First-principles data

MnCoNi2Al4 in P4/mmm
functional: MACE-MPA-0 (machine-learned potential)
mixing energy relative to MnNiAl2 and CoNiAl2 in the P4/mmm structure: 22.75 meV atom⁻¹

Al8Ni4CoMn3 in I4/mmm, no. 139
functional: DFT (PBEsol)
mixing energy relative to MnNiAl2 and CoNiAl2 in the P4/mmm structure: 14.94 meV atom⁻¹
polycrystalline shear modulus in the Voigt-Reuss-Hill approximation: 74.28 GPa
E_Hill: 193.1 GPa
largest normal-mode wavenumber at the simulation cell's Brillouin-zone center: 399.4 1/cm
ν_VRH: 0.300
longitudinal wave velocity of the polycrystalline aggregate: 6.644 km s⁻¹